Pb4STe3 (space group C2/m) | WC (remark: doubtful: it includes the strain energy of another functional's geometry) | enthalpy of formation -0.39 eV atom⁻¹